Simulation summary

According to r2SCAN+U, orthorhombic CaCo2Sb2O8 [#36] has a bulk modulus of 117 GPa. At the the Boltzmann equation for a metal (on r2SCAN's electron-phonon coupling, with PBEsol's spin-orbit correction) level, cubic Sc2TcAu [#225] (spin-orbit: if heavy) shows a phonon-limited resistivity at 300 K in r2SCAN, with any correction for spin-orbit coupling of 8.84 μΩ cm, a phonon-limited resistivity at 300 K along the best direction in r2SCAN, with any correction for spin-orbit coupling of 8.84 μΩ cm, a ratio of the highest to the lowest resistivity by direction in r2SCAN, with any correction for spin-orbit coupling of 1.00, a mean free path of electrons at 300 K in r2SCAN, with any correction for spin-orbit coupling of 25.2 nm, a Drude lifetime of the electrons at 300 K of 44.8 fs and a resistivity at 300 K of a square wire 8 nm wide in r2SCAN, with any correction for spin-orbit coupling of 29.0 μΩ cm.